First-principles data

According to OFR2, SrPdRhGe2 [I-4m2] has a density of states within about 0.4 eV of the Fermi level of 0.604 states/eV per atom. According to r²SCAN+SOC, neutral vanadium on the Ga site in VRh₂Ga [P4/mmm] (32-atom host supercell, chemical potentials taken from the elemental phases) has a formation energy of 0.71 eV. According to optPBE-vdW, the (110) surface of Fr2NaFeCl6 [Fm-3m] (14.6 Å film) has a calculated band gap of 0.30 eV. According to HISS, the Sn_Al defect in Ti₄Al [C2/c] (1 of 6 replaced) (remark: doubtful: the average over energy may be far from the value at the Fermi level itself, and can even change the other way) has a density of states within about 0.4 eV of the Fermi level of 0.679 states/eV per atom. According to r²SCAN, the (110) surface of Zr3PtN [Cmcm] (12.8 Å film) has a work function of 3.23 eV. According to PBEsol, the v_Cu⁰ defect (site 2 of 2) in MgCu₆Al [P6̄m2] (24-atom host supercell, chemical potentials taken from the elemental phases) has a formation energy of 0.86 eV. At the r²SCAN level, Pb₄SnSTe₄ (010) [Cm] (film 6.9 angstroms in thickness) (remark: doubtful: it includes the strain energy of another functional's geometry) shows a surface energy of 0.40 J/m². At the rMGGAC level, a neutral P vacancy (site 6 of 6) in In3GaAl2P6 [Pm] (24-atom cell) shows a net spin moment of the cell of 1 μB and a largest spin moment on one atom of 0.104 μB. At the r²SCAN level, ScCoC₂ (100) [P4/nmm] (film 11.6 angstroms in thickness) shows a mean distance to the nearest neighbour of 1.744 Å, a distance between the film's outermost nuclei of 10.07 Å and a shortest distance between two atoms of 1.335 Å. At the WC level, the (010) surface of Sn2Te5 [C2/m] (8.6 Å film) (remark: doubtful: it includes the strain energy of another functional's geometry) shows a surface energy of 0.41 J/m². At the HISS level, a free-standing 2D crystal of LiZnCl₃ shows an ionization potential of 9.41 eV. At the PBEsol level, LiAlS₂ [I4̄2d] shows a bulk modulus of 48 GPa.